{"formula": "Sc3Ir2In3", "case": "(10-10) thin film, ca. 13 Å thick, in the ordered crystal's own setting", "xc": "PBEsol", "electronic density of states near the Fermi level (within about 0.2 eV) [states/eV per atom]": 0.656}
{"formula": "W6Ag", "case": "(110) thin film, film thickness ~8 Å, {521}-oriented with respect to the parent cubic axes, Ta in place of the outermost W", "xc": "vdW-DF2", "electronic density of states near the Fermi level (within about 0.2 eV) [states/eV per atom]": 0.909}
{"formula": "La2NiCuGe2", "sg": "P-6m2", "case": "(11-20) surface, 4.2 Å film", "xc": "r2SCAN+rVV10", "electronic density of states near the Fermi level (within about 0.2 eV) [states/eV per atom]": 0.947}
{"formula": "Cr3Pd2", "case": "(110) thin film, approximately 8 Å thick", "xc": "r2SCAN", "electronic density of states near the Fermi level (within about 0.2 eV) [states/eV per atom]": 0.893}
{"formula": "cubic TiPdCuIn(110) surface", "sg": "F-43m, cubic", "case": "8.9 Å thick", "xc": "TASK", "electronic density of states near the Fermi level (within about 0.2 eV) [states/eV per atom]": 0.606}
{"formula": "DySe", "sg": "Fm-3m", "xc": "PBEsol", "electronic density of states near the Fermi level (within about 0.2 eV) [states/eV per atom]": 3.364, "⟨vF⟩ [10⁵ m/s]": 0.739, "spin polarization near EF [%]": -91.51, "largest on-site spin moment [μ_B]": 4.466}
{"formula": "HfZr2NbN4", "sg": "R3m", "case": "(11-20) surface, 4.8 Å film", "xc": "PBEsol", "electronic density of states near the Fermi level (within about 0.2 eV) [states/eV per atom]": 0.574}
{"formula": "orthorhombic Au6Ag5In(001) surface", "sg": "Immm, orthorhombic", "case": "12.2 Å thick", "xc": "r2SCAN", "remark": "doubtful", "electronic density of states near the Fermi level (within about 0.2 eV) [states/eV per atom]": 0.327}